Computed values

| formula | symmetry | system | theory | remark | result |
|---|---|---|---|---|---|
| single F adatom on the Os(0001) surface | - | - | transition-state theory on PBEsol with r2SCAN+rVV10's prefactor | the same calculation in r2SCAN+rVV10 missed its lab check on barriers | jump rate per path along the easiest diffusion direction at 25 °C 1.8e+09 s⁻¹; jump rate per path along the easiest diffusion direction at 100 °C 8.9e+09 s⁻¹; jump rate per path along the easiest diffusion direction at 250 °C 5.4e+10 s⁻¹; jump rate per path along the easiest diffusion direction at 400 °C 1.5e+11 s⁻¹ |
| HfZrO4 | Pc | La on Zr's site next to N on O's site, an ordered alloy, in its lowest form at each charge | DD-r2SCAN | not checked against measurements | relaxation volume in charge state 0 12.6 Å³; slope of the defect formation energy versus biaxial strain in the (001) plane (tensile positive) for charge state 0 -198 meV/%; dE_f/dε (uniaxial stress ∥ [100], tensile ε > 0, q = 0) -90 meV/% |
| out-diffusion of oxygen at the (0001) face of ruthenium | - | adsorbed oxygen at 15.7 atoms per nm² (9 per cell), only the most loosely bound atom below the surface, moving from its most favorable site between 2.15 and 4.3 Å deep to the most favorable one at most 2.15 Å deep | rev-vdW-DF2 | not checked against measurements | zero-point-exclusive overall barrier height 1.24 eV; ZPE correction to the activation energy -0.03 eV; prefactor of the rate constant at 300 °C 8.9e+12 s⁻¹ |
| gaseous MoCpH2 | - | name: (cyclopentadienyl)dihydridomolybdenum | G0W0@ωB97X-D3(BJ)//ωB97X-D3(BJ) | not checked against measurements | BE of occupied level 1 (levels counted from the highest, degeneracies grouped) 7.8 eV; BE of occupied level 2 (levels counted from the highest, degeneracies grouped) 8.2 eV; BE of occupied level 3 (levels counted from the highest, degeneracies grouped) 8.7 eV; BE of occupied level 4 (levels counted from the highest, degeneracies grouped) 9.1 eV; BE of occupied level 5 (levels counted from the highest, degeneracies grouped) 9.5 eV; BE of occupied level 6 (levels counted from the highest, degeneracies grouped) 9.7 eV |
| O dangling bond (backed by one Ge) with added H near the interface of GeO2 on Ge(111) | - | 5.3 Å from interface 2 on the amorphous GeO₂ side | r²SCAN | one site in one model; shallow levels aren't counted; a lower structure may be missing | charge state stable for all Fermi levels in the Ge band gap 0.00 e |
| cubic Rh | Fm3̄m, no. 225 | interstitial O paired with Ru substituting for Rh, cell with 108 lattice sites, defect–defect distance 4.20 Å, 1 bridging host atom, O 4-fold coordinated to Rh | r²SCAN | - | minimum O-Rh distance 1.91 angstrom |
| amorphous phase of In-Ga-Zn-O with 1:1:4 cation stoichiometry | - | O atom (neighbours Zn at 1.97 Å (which has 3 O), Zn at 1.99 Å (4 O), In at 2.12 Å (6 O), Zn at 2.15 Å (4 O); H at 2.24 Å; 2.04 Å from the defect) at an O vacancy with one H 4.2 Å away (charge -1; as H on metal; the missing O was bonded to 4 Zn; the metals nearest to the vacant site are Zn at 1.5 Å, Zn at 1.7 Å, In at 2.1 Å, Zn at 2.7 Å and Zn at 3.3 Å) | HSE06 on r2SCAN geometries | such values missed their lab check; a learned potential made the glass; it may ionize in a larger cell; metals trap two of the electrons, and in HSE06 such forms are almost never as stable as charge +1 | ¹⁷O quadrupolar coupling constant C_Q 2.04 MHz; electric-field-gradient (EFG) asymmetry η 0.71 |
| fluorinated monoclinic HfO₂(1̄11) surface at a F coverage of 18.3 nm⁻² | - | ligand transfer F* + TiCl4 → Cl* + TiFCl3, which hands Cl to a top Hf atom (originally bonded to 5 F and 3 O; already with 2 Cl in place of as many F; already 2.8 Å from its original site), surface unit cell of 1.31 nm² | r2SCAN+rVV10 | a ligand has nearly transferred in the adsorbed state; the starting surface has a lower form; the surface is metastable, as it has a lower form | ZPE(TS) − ZPE(adsorbed state) -0.01 eV; ZPE correction to the adsorption energy before reaction 0.03 eV |
| α-cristobalite SiO₂ (101) with 4.9 Q3 silanols per nm² | - | one impact of a neutral 25 eV Ar atom, incident along the surface normal, on a trajectory passing 0.60 Å from the H atom 0.1 Å above the top and 1.31 Å from the O atom 0.3 Å below the top, substrate at 0 K | r2SCAN molecular dynamics | one trajectory, not a mean | maximum depth d_max of Ar below the topmost host atom (negative above it) 4.13 angstrom; r_min(projectile–H) over the trajectory 1.51 angstrom; r_min(projectile–O) over the trajectory 1.89 angstrom; r_min(projectile–Si) over the trajectory 2.34 angstrom |
| bare ZrN(100) | - | ordered monolayer of the amine C6H7N (R-NH2 → RNH2*, R = phenyl), 4.77 molecules per nm², 2 per cell | optB88-vdW on rev-vdW-DF2 geometries | not checked against measurements | energy of reaction per attached molecule starting from the unfunctionalised substrate and the gas (negative if downhill) -1.25 eV |
| polar Pca2₁ phase of Hf₀.₂₅Zr₀.₇₅O₂ with 6.25 cat.% Sr and compensating vacancies on 3.12% of O sites | - | stress-free, one Zr₂₃Hf₇Sr₂O₆₂ SQS, homogeneous ferroelectric reversal, oxygen shifting across the cation planes via the Pbcm phase | r²SCAN | not checked against measurements | energy barrier for polarization reversal 132.2 meV per formula unit; ΔE between final and initial polarization states, E_final − E_initial, with dopants kept on their original sites 0.7 meV per formula unit; ½ΔP on switching, c-axis component 63.3 μC cm⁻² |
| the reaction TiBr4* → TiBr3* + Br* on Al-terminated Al3Ti(110) precovered with 3.6 CH3CH(CH2)CH3 per nm² | - | 1.4 nm² cell | rev-vdW-DF2 | this method missed its lab check on clean surfaces' barriers; the program warned about an electronic state; an adsorbed state may be short-lived; the layer rearranges into a higher form than its reference, and a lower one may exist | energy barrier for the surface reaction from the adsorbed initial state 1.04 eV |
| ZnO | - | Cr_Zn center, charge +1, spin 3/2, about Cs symmetry, nucleus: Zn with 4 O at 1.95 to 1.99 Å, 3.32 Å from the atom with the most spin, mean of 2 alike | r2SCAN on HSE06 geometries | the isotropic part lacks core polarization | isotropic part of the zinc-67 hyperfine coupling 4.85 MHz; ⁶⁷Zn dipolar hyperfine coupling T (A∥ = a_iso + 2T) 0.23 MHz |
| Co(Me-amd)2 adsorbed on Co/Si-terminated CoSi(100) | - | Me-amd: N,N'-dimethylacetamidinate | detailed balance with unit sticking on RPBE//rev-vdW-DF2 | the same calculation in rev-vdW-DF2 missed its lab check on binding energies | log10 of the desorption rate constant in s⁻¹ at 200 °C -1.4; log10 of the desorption rate constant in s⁻¹ at 300 °C 2.9 |
| glassy In₂O₃ | - | reaction In-O + H2S → In-SH + H-O of one molecule with one In-O bond, d(In–O) = 2.32 Å, bond selected for a low-lying product, attacked In 5-fold coordinated by O, leaving O 4-fold coordinated by In, angles 90°, 105°, 135° to the bond | PBE0-D3(BJ) on r2SCAN+rVV10 geometries | a learned potential made the glass | theoretical band gap at Γ of the host cell before the molecule is added 2.84 eV |
| Si vacancy near the Si₃N₄/Si(001) interface | - | 1.2 Å into the Si from interface 1, at a site bonded to 2 N + 2 Si | HISS | one site in one model; the defect moves or rebonds away from this site; includes a wider rearrangement of the stack; its rebonding leaves an atom further out short of a bond; the same calculation in HSE06 missed its lab check | defect level (0/-1) above E_V of silicon 1.20 eV |
| theta-Al2O3 | C2/m | interstitial Ni, in the lowest form on its migration path | HSE | a rival form or path lies close; the supercell may bias an open shell's anisotropy; not checked against measurements | lowest eigenvalue of the elastic dipole tensor in charge state +2, with the Fermi level at the VBM (positive for lattice expansion) 1.6 eV; intermediate principal double-force moment of the defect (elastic dipole, positive = expansive), charge +2, Fermi level at the top of the valence band 15.9 eV; highest elastic dipole principal value for the defect with charge +2, Fermi level at the top of the valence band (expansion positive) 29.1 eV |
| beta-Ga₂O₃ | - | Al_Ga-Be_Ga pair, charge +1, spin 1, on the Ga site with 4 O at a mean 1.84 Å and the Ga site with 6 O at a mean 2.00 Å, about C1 symmetry, nucleus: O with 1 Be at 1.80 Å and 2 Ga at 2.16 to 2.18 Å, with the most spin | PBEsol on HSE06 geometries | - | a_iso(¹⁷O) -14.2 MHz; uniaxial hyperfine constant b of the oxygen-17 nucleus (A∥ = a + 2b) -44.9 MHz; e²qQ/h for ¹⁷O -7.83 MHz; Voronoi spin population of the atom 0.697 electrons |
| SiH2I2 adsorbed on Si-terminated PtSi(011) (axes b < a < c) precovered with 5.1 F per nm² | - | 1.58 nm² cell | RPBE//rev-vdW-DF2 | the same calculation in rev-vdW-DF2 missed its lab check on clean surfaces; it may split as it lands | adsorption energy E_ads (negative = bound) 0.44 eV |
| surface reaction RuF₅* → RuF₄* + F* on CsCl-type RuSi (110), Ru/Si-terminated, carrying 14.4 Si per nm² beforehand | - | 0.97 nm² surface supercell | RPBE//rev-vdW-DF2 | no saddle was found on the path; the clean surface's value is doubtful; further bonds break past the saddle | adsorbate-induced change in the proposed pathway's maximum energy with respect to the clean surface (gas reference) -1.80 eV |
| gas-phase dissociative ionization e⁻ + Zr(NCO)(NMe2)3 → Zr(NMe2)3⁺ + NCO + 2 e⁻ | - | - | B2GP-PLYP-D3(BJ)//ωB97X-D3(BJ) | not checked against measurements | thermodynamic threshold energy at 0 K 10.73 eV |
| PH3 adsorbed on Si(100)-(2×1), with one Br on each dimer atom | - | coverage 0.85 per nm², intact | r2SCAN+rVV10 | - | adsorbate charge state from Bader charge analysis (net charge, electron gain negative) 0.01 e; change in vacuum level on adsorption -0.03 eV |
| hexagonal Ta₂AlC | P6₃/mmc, no. 194 | vacancy-mediated Be diffusion, substitutional on the Al site, paired with V_Al | r²SCAN | this method missed its lab check | activation energy of diffusion at a fixed vacancy concentration 0.76 eV |
| Ga substituted at the Ni position in non-crystalline Ni₅₀Ta₅₀ | - | mean value over the sites sampled | RPBE on r2SCAN geometries | the same calculation in r2SCAN missed its lab check; a learned potential made the glass; only 2 sites gave a value; sites were chosen for an easy hop of the host's atom | vacancy-assisted diffusion activation energy measured from the Ni self-diffusion value (difference of migration barriers, less the binding to the vacancy) -0.04 eV |
| cubic Y₂O₃ | Ia3̄, no. 206 | cubic bixbyite under relaxed (011)[100] shear | r²SCAN | - | length of the most stretched Y–O bond at 17.5% shear strain 2.550 angstrom; length of the most stretched Y–O bond at 21% shear strain 2.640 angstrom; length of the most stretched Y–O bond at 22.8% shear strain 2.747 angstrom; length of the most stretched Y–O bond at 24.5% shear strain 2.866 angstrom |
| amorphous In-Ga-Zn oxide (In:Ga:Zn = 3:1:1) | - | O atom (bonded to 3 In and 1 Zn; 3.51 Å from the defect) at interstitial H (charge -1; as H on metal; nearest metals Ga at 1.8 Å, In at 1.9 Å, Zn at 3.0 Å, In at 3.4 Å and In at 3.4 Å) | r²SCAN | such values missed their lab check; a learned potential made the glass; usually not the lowest form at this charge | ¹⁷O quadrupolar coupling constant C_Q 2.13 MHz; electric-field-gradient (EFG) asymmetry η 0.60 |
| 1L SiGeSeTe (SnS-type, top Si/Se, bottom Ge/Te) | - | relaxed from a polar initial structure | GGA-PBEsol | not checked against measurements; another form is lower than the polar one | theoretical bandgap energy 0.52 eV |
| Ge(111), with one H on each top Ge atom | - | reaction Ge-H* + TiCl4 → Ge-TiCl3* + HCl (ligand exchange on a hydrogen-ended surface), 1.25 nm² cell | transition-state theory on HSE06-D3(BJ)//r2SCAN+rVV10 with a ωB97M-V cluster correction | not checked against measurements | common logarithm of the rate constant in s⁻¹ for the adsorbed reactant to cross the barrier at 300 °C -2.9; common logarithm of the rate constant in s⁻¹ for the adsorbed reactant to cross the barrier at 400 °C -0.6 |
| clean (110) surface of AlAs | - | neutral Mg atom on Al's site, surface cell area 1.36 nm² | r2SCAN+rVV10 | - | q_Bader(Mg), first atomic layer 1.56 e; net atomic charge of Mg from Bader analysis, second layer 1.59 e; net Bader charge on the Mg atom in the third atomic layer 1.59 e; Bader charge of the Mg atom in the fourth atomic layer 1.59 e; Bader charge of the Mg atom in the sixth atomic layer 1.59 e |
| reaction Ti(CH2)(CH3)Cp2* → Ti(CH3)Cp2* + CH2* on Si-terminated C49-TiSi2(021) (axes a < c < b) | - | - | rev-vdW-DF2 | - | r(Ti···C) of the scissile bond in the transition structure 3.10 angstrom; ν‡ (magnitude of the imaginary frequency, fixed slab) 37 cm-1; net charge on the adsorbate at the saddle point (Bader partitioning) -0.67 e; ZPVE correction to the forward barrier height 0.00 eV |
| Si-F bond breaking on halogen-etched silicon with H2O as the attacking species (Si(SiH₃)₃-F cluster, aq.) | - | competing associative path, not the lowest found, 6 extra explicit waters, pure water | LC-ωPBE-D3(BJ)/SMD//B3LYP-D4 | this method missed its lab check; rough, as a constrained structure stands in for a saddle | ΔG‡ at 25 °C (maximum rise in G from the reactants or any prior minimum) 60.5 kJ/mol |
| *SiF₂ → *SiF + *F over Pt(111) | - | - | harmonic transition-state theory on rev-vdW-DF2 | this method missed its lab check on barriers | log10 of the forward rate coefficient in s⁻¹ at 200 °C -4.7; log10 of the forward rate coefficient in s⁻¹ at 300 °C -1.6; log10 of the forward rate coefficient in s⁻¹ at 400 °C 0.5; base-10 logarithm of the per-site reverse rate constant in s⁻¹ at 300 °C and unit coverages 12.5; log10 of the probability of reaction per surface impingement from the gas at 300 °C 0.0 |